Computed values

amorphous Al₂O₃ surface with an OH density of 7.2 nm⁻², reaction O-H* + MoCl5 → O-MoCl4* + HCl at a full inhibitor layer of hexanethiol (bound by HexSH + OH* → C6H13S* + H2O; 4.5 per nm²), slab cell with a surface area of 1.11 nm²; r²SCAN+rVV10 (remark: not checked against measurements; one patch of a glass that a learned potential made; the slab has a lower form); reaction energy from the separated reactants to the separated products: 0.36 eV
diamond-cubic Ge, Znᵢ defect, energetically preferred configuration in each charge state; DFT (r2SCAN); relaxation volume in charge state +2 with the Fermi level at the valence band maximum: 17.4 Å^3; charge-state +2 relaxation volume, Fermi level pinned to the conduction band edge: 32.3 Å^3; change in formation energy per unit tensile biaxial strain in the (001) plane for charge state +2 with the Fermi level at the valence band maximum: -101 meV/%; slope of defect formation energy vs. tensile strain, uniaxial stress along [110], charge +2, Fermi level at the valence band edge: -50 meV/%
HfCl₃ (space group P6₃/mcm, No. 193); optB88-vdW//rev-vdW-DF2 (remark: not checked against measurements; has imaginary modes; open d shells are described poorly without a U); ΔHf(298 K) from Hf(s) and Cl₂(g, 1 bar), harmonic approximation: -1.911 eV/atom
single H2O inserted into amorphous In-Ga-Zn oxide (2:1:3 cation ratio) as an intact molecule or an OH pair, averaged over sites lining the voids; DFT (r2SCAN) (remark: a learned potential made the glass; not checked against measurements, and a related check on crystals missed); energy of the hydroxyl pair with respect to the undissociated molecule: -0.79 eV
MoOCl₄* → MoCl₄* + O* on Mo(110) already carrying 23.2 × 10¹⁴ B adatoms/cm², lateral cell area: 1.12 nm²; harmonic transition-state theory on optB88-vdW//rev-vdW-DF2 (remark: the same calculation in rev-vdW-DF2 missed its lab check on clean surfaces' barriers; an adsorbed state may be short-lived; an earlier saddle may be higher; may be too fast, as any rise to the separated fragments isn't counted); log10(k1/s⁻¹), forward step, T = 200 °C: 2.9; log10(k1/s⁻¹), forward step, T = 300 °C: 4.7; log10(k1/s⁻¹), forward step, T = 400 °C: 6.0
H-covered diamond(001)-2×1, neutral N atom on C's site, lateral cell area of 1.01 nm²; RPBE//r²SCAN+rVV10 (remark: r2SCAN+rVV10 missed its lab check; a carrier lies partly on the slab's underside); segregation energy from the ninth atomic layer to the top atomic layer, with that site's H gone to the gas as ½ H2 (negative if favourable): -2.82 eV
Al(C₂H₅)₃ adsorbed on the Al-terminated Al₃Ti(110) surface pre-covered by 6.4 I nm⁻², lateral cell area: 1.4 nm²; rev-vdW-DF2; q_Bader(ads): -0.05 e; adsorption-induced work function change: 0.21 eV; highest harmonic wavenumber of the adsorbate: 2980 cm-1
monoclinic (P21/c) Hf0.5Zr0.5O2 with Se on 3.12% of the anion sites, zero external stress, random alloy modelled by one Hf₁₆Zr₁₆O₆₂Se₂ SQS; r²SCAN+rVV10; mass density ρ: 8.087 g/cm^3; effective polar-mode frequency: 330 cm-1